Computed values

* vacancy-ordered double perovskite cesium zirconium iodide: r²SCAN+rVV10 electron effective mass 1.30 m_0